First-principles data

| Formula | System | Method | Remark | Result |
|---|---|---|---|---|
| CCHC/Co(0001) adsorption system | - | rev-vdW-DF2 | - | net Bader charge on the adsorbate -1.00 e; work function change on adsorption (one adsorbate per 0.85 nm²) -0.19 eV; highest harmonic wavenumber of the adsorbate 3026 cm-1 |
| fluorinated β-Ga2O3(010), with 11.6 F per nm² | top Ga atom (originally bonded to 3 F and 2 O) carrying 1 acac (the surface has 1 F fewer), 1.37 nm² cell | r²SCAN+rVV10 | the surface is metastable, as it has a lower form | Bader charge of the Ga atom 2.09 e; total Bader charge of the ligands -0.53 e; outward displacement of the Ga atom 0.15 Å; length of the Ga atom's shortest bond to the surface 1.89 Å; number of the Ga atom's remaining bonds to the surface 4 |
| neutral Si atom interacting with a neutral Pt atom in vacuum | lowest electronic state found, head-on collision, by centre-of-mass energy | scalar-relativistic PBE0 | not checked against measurements; lacks spin-orbit coupling, which matters here | distance of closest approach (at 1 eV) 1.601 Å; distance of closest approach (at 3 eV) 1.554 Å; distance of closest approach (at 10 eV) 1.441 Å; distance of closest approach (at 30 eV) 1.272 Å; distance of closest approach (at 100 eV) 1.038 Å; distance of closest approach (at 300 eV) 0.809 Å |
| bare Mo(110) | surface Mo atom (bonded to H and 10 Mo, and to C and Si of the adsorbate; 0.1 Å above the adsorbate-free surface's top heavy atom; one of 2 alike) beside the adsorbed product of the step SiHMe3 → SiMe3* + H*, coverage 0.89 per nm² | PBEsol ΔSCF on r²SCAN+rVV10 geometries | its lab check passed, but had no case like this; the product may have lower forms | core-level Mo 3d5/2 binding energy (from the Fermi level, calibrated to one measured line) 227.82 eV; core-level Mo 3d5/2 binding-energy shift (relative to the substrate's own line) -0.08 eV |
| gaseous W(CO)4(OH2)⁻ | doublet, anion of: aquatetracarbonyltungsten | ωB97X-D3(BJ) | - | highest Hirshfeld spin population on one carbonyl ligand 0.29; Hirshfeld spin population on the aqua ligand 0.02 |
| bare Cu(111) | reaction Hf(NMe2)4 → C8H23HfN4* + H* (by C-H scission; Hf(NMe2)4 = tetrakis(dimethylamido)hafnium) at a full inhibitor layer of ethanethiol (bound by EtSH → C2H5S* + ½ H2; 6.1 per nm²), less one molecule per cell,, 1.48 nm² cell, gas at 10 Pa | transition-state theory on rev-vdW-DF2//r²SCAN+rVV10 | not checked against measurements; a product has no bond to the surface, and might desorb; an unconfirmed saddle; with estimated vibrations | log10 of the reverse rate constant in s⁻¹ (250 °C) 9.0 |
| 4H-SiC | P_Si-C_i associate, 4H polytype, charge -1, on the Si site with 4 C at 1.89 to 1.90 Å | DFT-r2SCAN | such values missed their lab check; the frozen core may make Si's shifts 10 to 20% too large | initial-state Si 2p binding-energy shift from the perfect crystal (one atom 2.3 Å from the defect's centre) -0.57 eV; initial-state Si 2p binding-energy shift from the perfect crystal (one atom 2.7 Å from the defect's centre) -0.58 eV; initial-state Si 2p binding-energy shift from the perfect crystal (one atom 2.8 Å from the defect's centre) -0.65 eV; initial-state Si 2p binding-energy shift from the perfect crystal (one atom 3.1 Å from the defect's centre) -0.68 eV; initial-state Si 2p binding-energy shift from the perfect crystal (mean over 2 atoms 3.2 Å from the defect's centre) -0.51 eV; initial-state Si 2p binding-energy shift from the perfect crystal (mean over 2 atoms 3.6 Å from the defect's centre) -0.31 eV |
| Si dangling bond (backed by three O) with added F near the interface of nitrided SiO2 on Si(001) | 5.9 Å into the amorphous SiO2 from interface 1 | DFT-HSE06 | one site in one model | net spin moment (charge state 0) 0.00 μB; length of the F atom's shortest bond, to Si (charge state 0) 1.576 Å; intrinsic atomic orbital (IAO) charge of the F atom (charge state 0) -0.54 e |
| substrate-free alpha-Al2O3 film (R-3c corundum) with (11-20) orientation and 6 layers of cations | indexed on a 4.8 × 4.8 × 13.0 Å cell, with 1 NH3 taken up on each face per 36 Å² cell | one-shot HSE06 on r²SCAN+rVV10 orbitals and geometries | not checked against measurements; sensitive to the arrangement of H; the k-mesh can miss a band edge | ionisation energy (mean of both faces) 6.55 eV; electron affinity (mean of both faces) 1.08 eV; calculated band gap (counting any surface states) 5.47 eV |
| sinoite (Si2N2O) | O_N-V_N associate, charge -1, spin 1/2, about C1 symmetry, nucleus: Si with 1 O at 1.65 Å, 2 N at 1.75 to 1.77 Å and 1 Si at 2.25 Å, 2.25 Å from the atom with the most spin | r²SCAN on HSE06 geometries | the isotropic part lacks core polarization | isotropic ²⁹Si hyperfine coupling a 24.0 MHz; axial ²⁹Si hyperfine coupling b (A∥ = a + 2b) -3.27 MHz |
| (Re_WV_Se) pair in suspended monolayer 2H-WSe2 | - | DFT-HSE06 | such values missed their lab check | transition level above valence band (+1/0) 0.42 eV; transition level below conduction band (+1/0) 1.65 eV; transition level relative to the vacuum level (+1/0) -5.05 eV; transition level above valence band (0/-1) 1.56 eV; transition level below conduction band (0/-1) 0.52 eV; transition level relative to the vacuum level (0/-1) -3.92 eV |
| amorphous indium gallium zinc oxide with an atomic ratio of In:Ga:Zn = 2:1:1 | In atom (bonded to 6 O; to 5 O without the defect; 3.16 Å from the defect) at interstitial H (charge -1; as H on metal; nearest metals In at 1.8 Å, Ga at 2.4 Å, In at 2.6 Å, In at 3.2 Å and Zn at 3.4 Å) | HSE06 on r²SCAN geometries | such values missed their lab check, which had only other elements; a learned potential made the glass; usually not the lowest form at this charge; includes a lasting rearrangement of the glass | quadrupole coupling C_Q of ¹¹⁵In -153 MHz |
| V_O near the a-HfO2/a-InGaZn4O7 interface | 1.8 Å into the amorphous InGaZn4O7 from interface 1, total charge +2, reaction: H in the O vacancy + H on a nearby anion → the vacancy + H2 | DFT-r2SCAN | one path at one site in one model; the reactants have a lower arrangement; only H's modes are counted, with one too many at the saddle; not checked against measurements | zero-point correction to the forward barrier (with hydrogen) -0.094 eV; zero-point correction to the forward barrier (with deuterium) -0.067 eV; zero-point correction to the reverse barrier (with hydrogen) -0.035 eV; zero-point correction to the reverse barrier (with deuterium) -0.025 eV; zero-point correction to the reaction energy (with hydrogen) -0.059 eV; zero-point correction to the reaction energy (with deuterium) -0.042 eV |
| LaF3(0001) | reaction La* + NMe3(g) → La(NMe3)* at a top La atom (originally bonded to 9 F), 1.33 nm² cell | HSE06-D3(BJ)//r²SCAN+rVV10 | not checked against measurements | reaction energy of the ligand's uptake -1.00 eV |
| an O vacancy with added H near the interface of amorphous SiO2 on amorphous InGaZnO4 (model 2) | 5.7 Å into the amorphous SiO2 from interface 2 | DFT-HSE06 | one site in one model | net spin moment (charge state 0) 1 μB; length of the H atom's shortest bond, to Si (charge state 0) 1.466 Å; intrinsic atomic orbital (IAO) charge of the H atom (charge state 0) -0.16 e; largest Hirshfeld spin of one atom, on Si (charge state 0) 0.59 μB |
| IrO(hfac)(ads) on Ir(211) | hfac: hexafluoroacetylacetonate | r²SCAN+rVV10//rev-vdW-DF2 | the same calculation in rev-vdW-DF2 missed its lab check | formation energy (against Ir(s), H2O(g), CH4(g), HF(g) and H2(g)) 8.95 eV |